Computed values

With r2SCAN+rVV10, we obtain for the monoclinic AsF9Pb(100) surface (C2/c, No. 15) an electron affinity Eea calculated with a semilocal XC functional of 9.24 eV and a semilocal ionisation potential IP = E_vac − EV of 11.04 eV. With GGA-PBEsol, we obtain for AlIn3As4 on AlGa3Sb4 at +0% strain, anion first a magnitude of the barrier strain of 2.33 %. With rev-vdW-DF2, we obtain for rhombohedral I2Sn (R-3m, No. 166) an E_form of -0.52 eV per atom. In experiments on I2Sn (C2/m), the formation enthalpy is -143.9 kJ/mol (298 K). Calculations on the tetragonal LaRh2Si2(001) surface (I4/mmm, No. 139) with PET-MAD (on structures that it relaxed, not DFT) yield an activation energy for dissociative chemisorption of N2(g) (ML potential energies and geometries) of 0.00 eV and a N2 dissociation barrier from the adsorbed state, with energies and relaxed structures from a machine-learned interatomic potential of 0.85 eV. With HSE06+D3, we obtain for trigonal Bi2Br3Cl3 (P3, No. 143) a computed E_gap of 4.21 eV. Calculations on rhombohedral GeI2Y2 (R-3m, No. 166) with optB86b-vdW yield an E_form of -1.30 eV per atom. Calculations on the antiperovskite CSnY3(100) surface with r2SCAN+rVV10 yield a surface formation energy of 1.22 J m-2. Calculations on orthorhombic O2SrZn (Pnma, No. 62) with r²SCAN yield a ρ of 5.58 g/cm3, an E_compound − E_competing phases of -13 meV per atom and an E_coh per atom of 4.54 eV per atom.